Calculated properties

At the r2SCAN molecular dynamics level, the recoil ejection of SiF3 from the surface of α-cristobalite SiO2(101) with 4.9 F per nm², then modified (O replaced by 2 F: 3.7 per nm²) (SiF3 with 1 Si-O bond to the surface given a translational kick straight out along the normal, its Si starting 1.02 Å under the highest atom, in a 1.63 nm² cell at 0 K) (remark: not checked against measurements) shows an estimated residual outward kinetic energy of SiF3O after escape, for a recoil energy of 10.96 eV of 0.17 eV and an estimated residual outward kinetic energy of SiF3O after escape, for a recoil energy of 11.56 eV of 0.22 eV.